According to r2SCAN ΔSCF on r2SCAN+rVV10 geometries, a surface Hf atom (bonded to 5 O and F, and to F of the adsorbate; 3.1 Å below the adsorbate-free surface's top heavy atom) beside intact adsorbed BF3 on amorphous HfO2 with 6.7 F per nm² (coverage 0.84 per nm²) (remark: its lab check passed, but had no case like this; one small patch, and a learned potential made the glass; the surface is metastable, as it has a lower form; less sure for a transition metal in a compound) has a Hf 4f7/2 relative binding energy (substrate line set to zero) of 0.91 eV, an initial-state Hf 4f7/2 chemical shift referenced to the substrate signal of 0.74 eV and a Hf 4f7/2 core-level shift from the substrate line (final-state part only) of 0.17 eV.